Simulation summary

Calculations on Ru5Ti3 (Im-3m) with DFT (PBEsol) yield a density ρ of 9.611 g/cm3, an average distance from each atom to its closest neighbor of 2.631 Å, a lattice parameter a of 6.075 Å and an average distance from the Ru site to its 8 nearest neighbors of 2.631 Å.
Calculations on ordered Sn0.5Si0.5C (P3m1) (-2.25% (0001) biaxial strain, out-of-plane dimension fixed) with MACE-MPA-0 (machine-learned potential) yield a frequency of the lowest Γ-point optical mode (negative values denote imaginary frequencies) of 151.8 cm^-1.
With MACE-MPA-0+D3(BJ) (machine-learned potential), we obtain for CuLiO (I4/mmm) a frequency of the lowest Γ-point optical mode (negative values denote imaginary frequencies) of 91.58 cm^-1.
Calculations on ZnPbO2 (P4mm) (+1.2% [110] uniaxial strain) with DFT (LDA) (remark: doubtful) yield a CBM effective mass of 0.75 m₀.
With DFT (PBEsol), we obtain for Sn (Pm-3m) a lattice parameter a of 3.027 Å, a density ρ of 7.111 g/cm3, an average distance from each atom to its closest neighbor of 3.027 Å, a shortest Sn–neighbor distance in the first coordination shell of 3.027 Å and a longest center-to-vertex distance in the Sn coordination polyhedron of 3.027 Å. Measurements on Sn (white tin (tetragonal), I41/amd) find a density of 7.31 g/cm³.
Calculations on MnO (P4_2/mmc) with hybrid DFT (HSE06) (remark: not the ground state) yield a calculated bandgap energy of 0.00 eV. As measured, MnO (Fm-3m) has a band gap of 3.7 eV.
Calculations on spinel In2CdO4 (biaxially strained by -3% in the (110) plane) with DFT (PBE) yield a density ρ of 6.877 g/cm3, an average distance from each atom to its closest neighbor of 2.184 Å, a shortest In–neighbor distance in the first coordination shell of 2.179 Å, a longest center-to-vertex distance in the In coordination polyhedron of 2.214 Å and a strain perpendicular to the (110) plane of 3.028 %. Experimentally, unstrained In2CdO4 (spinel, Fd-3m) has a density of 6.92 g/cm³ (powder).
With PET-OMAD-S+D3(BJ) (machine-learned potential), we obtain for BiSbSe2Te (R3m) an isotropic shear modulus μ (Hill approximation) of 30.16 GPa, a modulus of elasticity (Hill average) of 76.36 GPa, a second-order elastic constant C11 of 91.56 GPa, a second-order elastic constant C12 of 31.97 GPa, a second-order elastic constant C13 of 40.32 GPa and a second-order elastic constant C33 of 80.67 GPa.
Calculations on RuZrPbBaO6 (P4mm) with SevenNet-0 (machine-learned potential) yield an average volume per atom of 14.3 Å3/atom.
With DFT (LDA), we obtain for AgInAsCl (P3m1) (-1% biaxial strain in the (0001) plane) a strain energy of 1.491 meV per atom and an average in-plane stress (σxx + σyy)/2 (tensile > 0) of -0.904 GPa.
Calculations on W4Ti (C2/m) with WC yield an electronic density of states near the Fermi level (within about 0.2 eV) of 0.630 states/eV per atom.
Calculations on ordered Sn0.5Si0.5O2 (Cmmm) (biaxially strained by +1% in the (001) plane) with SevenNet-0 (machine-learned potential) yield a strain energy of 2.438 meV per atom and an average in-plane stress (σxx + σyy)/2 (tensile > 0) of 3.773 GPa.